Computed values

aluminium nitride, yttrium–hydrogen complex (Y_Al–Hᵢ), charge-state-specific ground-state geometry
functional: HSE06
remark: not checked against measurements
change in defect formation energy at -1.5% volumetric strain under hydrostatic deformation, charge state -1, Fermi level at the VBM: 324 meV
change in defect formation energy at +1.5% volumetric strain under hydrostatic deformation, charge state -1, Fermi level at the VBM: -317 meV
strain-induced shift in formation energy under -2% in-plane biaxial strain on (001), q = -1, EF = E_VBM: 821 meV
strain-induced shift in formation energy under +2% in-plane biaxial strain on (001), q = -1, EF = E_VBM: -865 meV
strain-induced shift in formation energy for the lowest-energy defect orientation, uniaxial stress along [100], -1% strain, q = -1, EF = E_VBM: 113 meV
strain-induced shift in formation energy for the lowest-energy defect orientation, uniaxial stress along [100], +1% strain, q = -1, EF = E_VBM: -176 meV

elemental silicon, substitutional manganese (Mn_Si), charge-state-specific ground-state geometry
functional: HSE06
change in defect formation energy at -1.5% volumetric strain under hydrostatic deformation, charge state 0: 50 meV
change in defect formation energy at +1.5% volumetric strain under hydrostatic deformation, charge state 0: -52 meV
strain-induced change in formation energy of the defect in charge state 0, most favourable orientation, (001) biaxial strain of -2%: -148 meV
strain-induced change in formation energy of the defect in charge state 0, most favourable orientation, (001) biaxial strain of +2%: -196 meV
strain-induced shift in formation energy for the lowest-energy defect orientation, uniaxial stress along [110], -1% strain, q = 0: -28 meV